Calculated properties

When the gas-phase reaction AlH2(OSiMe3) → AlH + SiMe3(OH) is calculated with transition-state theory on r²SCAN-D4//PBE0-D3(BJ) (remark: not checked against measurements), the log10 of the high-pressure-limit rate constant in s⁻¹ at 200 °C is -20.1, the log10 of the high-pressure-limit rate constant in s⁻¹ at 300 °C is -14.3 and the log10 of the high-pressure-limit rate constant in s⁻¹ at 400 °C is -10.2.

We ran LDA on r²SCAN+rVV10 geometries on a vacancy of O at the 180° domain wall on (100) in tetragonal PbTiO3 (with a and b clamped to SrTiO3, charge +2, defect at (0.5, 0.5, 0) of the non-polar parent's cell, one defect per 65 Å² of wall, wall moving held flat) (remark: not checked against measurements; the defect partly reverses its neighbours; uncorrected for its images' field, which can attract the wall; may not be converged with the cell's length) and found that its barrier to the wall stepping through the defect in the more favorable direction is 0.229 eV, its migration barrier for the domain-wall step through the defect, harder direction is 0.229 eV, its ΔE<sub>barrier</sub> for the DW to pass the defect, overall, easier direction is 0.612 eV and its overall energy barrier for the domain wall to pass the defect, harder direction is 0.613 eV.

When CH<sub>3</sub>C(CH<sub>3</sub>)NCH on the Ni/Si-terminated (111) surface of NiSi is calculated with rev-vdW-DF2 (remark: this method missed its lab check), the formation energy w.r.t. CH<sub>4</sub>(g) + NH<sub>3</sub>(g) + H<sub>2</sub>(g) is 2.90 eV.

When H diffusion along the fcc Rh Σ3[1-10](112) STGB is calculated with r2SCAN (remark: this method missed its lab check), the diffusion activation energy along [1-10], including any defect formation is 0.09 eV, the diffusion activation energy along [11-1], including any defect formation is 0.63 eV, the change in diffusion activation energy from bulk to boundary (direction of lowest activation energy) is -0.28 eV and the E<sub>a</sub>,gb(min) − E<sub>a</sub>,bulk + ΔE<sub>seg</sub> is -0.57 eV.

When the gas-phase dissociative electron attachment e⁻ + GaH3(py) → GaH2(py)⁻ + H (py: pyridine) is calculated with ωB97M-V//ωB97X-D3(BJ) (remark: not checked against measurements; a ground state's spin is unsure; spin-contaminated), the 0 K thermochemical limit for the reaction is 2.83 eV.

When Pd<sub>2</sub>As (Cmc2<sub>1</sub>) (r2SCAN structure, axes a < c < b) is calculated with PBEsol, the ballistic conductance per unit area across the (001) plane is 0.293 ×10¹⁵ S/m², the ballistic conductance per unit area across the (100) plane is 0.304 ×10¹⁵ S/m², the ballistic conductance per unit area across the (010) plane is 0.291 ×10¹⁵ S/m², the ballistic conductance per unit area across the (110) plane is 0.303 ×10¹⁵ S/m², the ballistic conductance per unit area across the (101) plane is 0.302 ×10¹⁵ S/m² and the ballistic conductance per unit area across the (011) plane is 0.299 ×10¹⁵ S/m².

We ran HSE06 on r²SCAN geometries on a Ga atom (bonded to 4 O; 2.59 Å from the defect) at interstitial H (charge -1; as H on metal; nearest metals Zn at 1.6 Å, Ga at 2.6 Å, Zn at 2.6 Å, Zn at 3.0 Å and Ga at 3.1 Å) in amorphous Ga-Zn-O with Ga:Zn = 1:1 (remark: such values missed their lab check; a learned potential made the glass; usually not the lowest form at this charge; the sign means little, as η is near 1) and found that its gallium-71 quadrupolar coupling C_Q is -10.9 MHz.

When lone Cu atom on a substrate-free pristine 1H-MoS<sub>2</sub> single layer is calculated with HSE06+rVV10 on r²SCAN+rVV10 geometries (remark: not checked against measurements), the through-plane migration barrier across the sheet from the landing site is 4.09 eV.

We ran ωB97M-V//ωB97X-D3(BJ) on the gas-phase dissociative ionization e⁻ + GaMe(NH2)2 → Ga(NH2)2 + CH3⁺ + 2 e⁻ (remark: not checked against measurements) and found that its 0 K thermochemical limit for the reaction is 13.11 eV.

When an O atom (bonded to 4 Zn at 1.89 to 2.00 Å) in amorphous Ga-Zn-O with Ga:Zn = 1:5 (defect-free, quenched sample 1) is calculated with LAK on r²SCAN geometries (remark: such values missed their lab check; a learned potential made the glass), the oxygen-17 quadrupolar coupling C_Q is -1.21 MHz.

We ran RPBE//rev-vdW-DF2 on the reaction SiClI* → SiI* + Cl* on Si-terminated IrSi(011) (axes b < a < c) (remark: not checked against measurements; an adsorbate has partly split) and found that its surface reaction energy ΔE, each adsorbate in its own cell is 0.05 eV.

We ran r2SCAN on a free-standing 1.2 nm diameter [100] nanowire of tantalum phosphide (TaP) (I4<sub>1</sub>md) (24 atoms per repeat, as Ta12P12) and found that its fractional coordination loss 1 − ⟨Z⟩/Z<sub>bulk</sub> of the ideal cut (neighbors within 3.03 Å) is 18 % and its fraction of undercoordinated atoms in the ideal bulk-cut structure is 50 %.

When polar orthorhombic (Pca21) ZrO2 with Ce on 6.25% of the cation sites ((111) film at -2% biaxial strain, one quasi-random Zr30Ce2O64 cell, single domain, axis 1 the long one and 3 along the polarization as counted from fluorite) is calculated with LDA (remark: not checked against measurements), the elastic stiffness coefficient c44 (Voigt notation) is 85 GPa, the elastic stiffness coefficient c55 (Voigt notation) is 93 GPa and the elastic stiffness coefficient c66 (Voigt notation) is 130 GPa.

When gaseous HfF2(OH)2 (name: difluorodihydroxohafnium) is calculated with CCSD(T)//ωB97X-D3(BJ) (remark: not checked against measurements), the vertical ionization potential is 12.35 eV and the AIE is 11.60 eV.

We ran B2GP-PLYP-D3(BJ)//ωB97X-D3(BJ) on the gas-phase ion-pair formation e⁻ + Ru(CO)4(NH3) → Ru(CO)3(NH3)⁻ + CO⁺ + e⁻ (remark: not checked against measurements) and found that its 0 K thermochemical limit for the reaction is 14.43 eV.

We ran r²SCAN-D4/SMD//B3LYP-D4 on the aqueous oxidation of the Ge-Si bond of GeH2(SiH3)-SiH3 (a cluster model of SiGe) by H2O2 with F⁻ (3 further explicit waters, etchant at 1 mol/L, its parts already together, multistep oxidation) (remark: this method missed its lab check; ωB97M-V's barriers for Ge and SiGe are far above those from measured etch rates) and found that its activation free energy at 25 °C (largest rise from the reactants or any earlier minimum) is 70.3 kJ mol⁻¹ and its log10(k<sub>Eyring</sub>/s⁻¹) per bond at 25 °C with 1 mol/L pre-associated etchant is 0.5.